[PBEsol] GaZnYMg (space group #216): longitudinal speed of sound in a polycrystal = 4.653 km/s, transverse speed of sound in a polycrystal = 2.661 km/s, elastic Debye temperature = 327.2 K
[HSE06] B3AlP2As2 (space group #160) (remark: doubtful: it includes the strain energy of another functional's geometry): energy of formation = -0.14 eV per atom
[PET-OMat-S (machine-learned potential)] PtCa2SrBa (space group #123): bulk modulus = 22 GPa
[PBEsol] Mg2CaP2 (space group #164), under uniaxial strain of -2.4% in the [0001] direction: energy relative to the unstrained cell = 3.420 meV/atom, uniaxial stress, positive in tension = -2.106 GPa